cubic Na4Br3Cl (#221) by GGA-PBEsol (remark: doubtful) -> highest Γ-point phonon frequency of the simulation cell 165.1 cm-1
Zr8CuNiGa2 (P422) by PET-OMat-S (machine-learned potential) -> highest Γ-point phonon frequency of the simulation cell 247.0 cm-1, ΔE_mix vs. P4/mcc Zr4NiGa and P4/mcc Zr4CuGa 6.345 meV/atom
monoclinic ZnHgIn8Sb8Se2 (#8) by PET-OMat-S+D3(BJ) (machine-learned potential) -> highest Γ-point phonon frequency of the simulation cell 201.1 cm-1
orthorhombic BaPb4Te2S3 (#44) by PET-OMat-S (machine-learned potential) -> highest Γ-point phonon frequency of the simulation cell 204.2 cm-1
Co4V2SiGe3 (Amm2) by PET-OMat-S (machine-learned potential) -> highest Γ-point phonon frequency of the simulation cell 476.1 cm-1, ΔE_mix vs. I4/mmm Co2VSi2 and I4/mmm Co2VGe2 1.367 meV/atom
orthorhombic Ba2HfZrF12 (#21) by PET-MAD-S 1.6 (machine-learned potential) -> highest Γ-point phonon frequency of the simulation cell 562.5 cm-1, ΔE_mix vs. Cmme BaZrF6 and Cmme BaHfF6 -0.036 meV/atom
tetragonal Cs2NaLaBr4Cl2 (#139) by GGA-PBEsol -> highest Γ-point phonon frequency of the simulation cell 250.7 cm-1
tetragonal Cs2TaBr4I2 (#139) by MACE-MPA-0 (machine-learned potential) -> highest Γ-point phonon frequency of the simulation cell 182.1 cm-1
rhombohedral KLiTa2O6 (#146) by DFT-LDA -> highest Γ-point phonon frequency of the simulation cell 960.7 cm-1
cubic V12Al3Sn (#202) by SevenNet-l3i5 (machine-learned potential) -> highest Γ-point phonon frequency of the simulation cell 325.0 cm-1
cubic CoRh2Se4 (#227) by GGA-PBEsol -> highest Γ-point phonon frequency of the simulation cell 287.4 cm-1, νH 0.371, aggregate compressional wave velocity VP 4.846 km/s, isotropic aggregate VS 2.194 km/s, Debye temperature from elastic constants 281.2 K
orthorhombic Hf8SbAs3 (#38) by PET-MAD-S 1.6 (machine-learned potential) -> highest Γ-point phonon frequency of the simulation cell 228.6 cm-1, ΔE_mix vs. I4/mmm Hf2As and I4/mmm Hf2Sb 18.58 meV/atom